Calculated properties

Formula	Symmetry	observed	Functional	net spin moment [μ_B/atom]
RbAuI4	P21/c	-	optB86b-vdW	0.00
europous iodide	P2_1/c	-	PBE	2.33
FeAs2O6	P-31m	-	r2SCAN+U	0.00
LaYH4Cl2	Pm	-	r2SCAN+rVV10	0.00
Y3NCl6	P-1	-	r2SCAN+rVV10	0.00
hausmannite (manganomanganic oxide)	-	saturation moment per atom 0.264 μB (body-centred tetragonal, 0 K)	PBE	0.00
TlLaSe4	P4/nbm	-	r2SCAN+rVV10	0.00
Ba2In6Se11	P1	-	r2SCAN+rVV10	0.00
defect pyrochlore CsW2O6	-	-	r2SCAN	0.11
Pb3IF5	Cm	-	PBE	0.00
BiAlO3	Cm	-	vdW-DF3-opt2	0.00
Na4LiTlSe4	I222	-	HSE06	0.00